Simulation summary

When hexagonal Ta3GeB2 [No. 194] is calculated with DFT-r2SCAN, the first-neighbor distance r(Ta–B) is 2.23 Å and the first-neighbor distance r(Ta–Ge) is 2.72 Å.

When rhombohedral Cu3ZnCr8Se16 [No. 160] is calculated with DFT-r2SCAN, the first-neighbor distance r(Cu–Se) is 2.37 Å, the first-neighbor distance r(Zn–Se) is 2.43 Å and the first-neighbor distance r(Cr–Se) is 2.51 Å.

When monoclinic Na3CePu2Se6 [No. 12] is calculated with r2SCAN+rVV10, the first-neighbor distance r(Pu–Se) is 2.93 Å, the first-neighbor distance r(Ce–Se) is 2.97 Å and the first-neighbor distance r(Na–Se) is 3.02 Å.

When triclinic Mn2O(PO4) [No. 2] is calculated with r2SCAN+U, the first-neighbor distance r(P–O) is 1.53 Å and the first-neighbor distance r(Mn–O) is 1.92 Å.

When cubic YRuAl3 [No. 221] is calculated with DFT-r2SCAN, the first-neighbor distance r(Ru–Al) is 2.66 Å and the first-neighbor distance r(Y–Al) is 2.96 Å.

When CaIn2Bi2 [P63/mmc] is calculated with r2SCAN+rVV10, the minimum In–In interatomic distance is 2.80 Å, the first-neighbor distance r(In–Bi) is 2.95 Å and the first-neighbor distance r(Ca–Bi) is 3.28 Å.

We ran DFT-r2SCAN on orthorhombic NbSn5 [No. 51] and found that its first-neighbor distance r(Nb–Sn) is 2.80 Å and its minimum Sn–Sn interatomic distance is 2.99 Å.

We ran DFT-r2SCAN on orthorhombic BaNiPaS3 [No. 63] and found that its first-neighbor distance r(Ni–S) is 2.28 Å, its first-neighbor distance r(Pa–S) is 2.69 Å and its first-neighbor distance r(Ba–S) is 3.15 Å.

When tetragonal Ba2MnPt3Sb4 [No. 115] is calculated with r2SCAN+rVV10, the first-neighbor distance r(Pt–Sb) is 2.69 Å, the first-neighbor distance r(Mn–Sb) is 2.76 Å and the first-neighbor distance r(Ba–Sb) is 3.58 Å.

When tetragonal ZrPd15In4 [No. 123] is calculated with DFT-r2SCAN, the first-neighbor distance r(Pd–In) is 2.81 Å, the minimum Pd–Pd interatomic distance is 2.81 Å and the first-neighbor distance r(Zr–Pd) is 2.81 Å.

We ran DFT-r2SCAN on LaCeMn2Sb2O2 [P4mm] and found that its first-neighbor distance r(Ce–O) is 2.39 Å, its first-neighbor distance r(La–O) is 2.41 Å and its first-neighbor distance r(Mn–Sb) is 2.72 Å.

When tetragonal MgNbPt2 [No. 123] is calculated with DFT-r2SCAN, the first-neighbor distance r(Mg–Pt) is 2.77 Å and the first-neighbor distance r(Nb–Pt) is 2.82 Å.

We ran DFT-r2SCAN on Nb2Co3Si [P63/mmc] and found that its first-neighbor distance r(Co–Si) is 2.35 Å and its first-neighbor distance r(Nb–Co) is 2.70 Å.

We ran DFT-r2SCAN on YIr3Ge2 [P6/mmm] and found that its first-neighbor distance r(Ir–Ge) is 2.49 Å and its first-neighbor distance r(Y–Ge) is 3.22 Å.

We ran DFT-r2SCAN on Ba2PtIn3 [Cm] and found that its first-neighbor distance r(Pt–In) is 2.78 Å, its first-neighbor distance r(Ba–In) is 3.47 Å and its first-neighbor distance r(Ba–Pt) is 3.52 Å.

When Ca2N2I [C2/c] is calculated with DFT-r2SCAN, the minimum N–N interatomic distance is 1.33 Å, the first-neighbor distance r(Ca–N) is 2.24 Å and the first-neighbor distance r(Ca–I) is 3.25 Å.

When tetragonal PrRu4B4 [No. 142] is calculated with DFT-r2SCAN, the minimum B–B interatomic distance is 1.82 Å, the first-neighbor distance r(Ru–B) is 2.14 Å and the first-neighbor distance r(Pr–Ru) is 2.96 Å.

When CaP [P-62m] is calculated with DFT-r2SCAN, the minimum P–P interatomic distance is 2.24 Å and the first-neighbor distance r(Ca–P) is 2.89 Å.

We ran DFT-r2SCAN on Sc3ZnO [C2/m] and found that its first-neighbor distance r(Sc–O) is 2.05 Å and its first-neighbor distance r(Sc–Zn) is 2.86 Å.

We ran DFT-r2SCAN on NiRhPd2 [Cm] and found that its first-neighbor distance r(Ni–Rh) is 2.58 Å, its first-neighbor distance r(Ni–Pd) is 2.64 Å and its first-neighbor distance r(Rh–Pd) is 2.65 Å.

We ran r2SCAN+U on monoclinic Ba2Co(BO3)2 [No. 12] and found that its first-neighbor distance r(B–O) is 1.37 Å, its first-neighbor distance r(Co–O) is 2.00 Å and its first-neighbor distance r(Ba–O) is 2.73 Å.

We ran DFT-r2SCAN on tetragonal Rh2CuGe [No. 123] and found that its first-neighbor distance r(Rh–Cu) is 2.57 Å and its first-neighbor distance r(Rh–Ge) is 2.57 Å.

We ran r2SCAN+rVV10 on Fr2SeBr4Cl2 [I4/mmm] and found that its first-neighbor distance r(Se–Cl) is 2.43 Å, its first-neighbor distance r(Se–Br) is 2.59 Å and its first-neighbor distance r(Fr–Cl) is 3.75 Å.

We ran r2SCAN+rVV10 on triclinic C4H6N4O7 [No. 2] and found that its first-neighbor distance r(H–N) is 1.01 Å, its first-neighbor distance r(C–H) is 1.09 Å, its first-neighbor distance r(O–N) is 1.21 Å, its first-neighbor distance r(C–O) is 1.24 Å and its minimum C–C interatomic distance is 1.49 Å.